First-principles data

At the r2SCAN meta-GGA level, Nb2La2O5Se2 (I4/mmm) shows a bulk modulus of 111 GPa.